First-principles data

crystal	symmetry	functional	volume per atom [Å^3/atom]
TaNb2WO6	R3	DFT (LDA)	10.9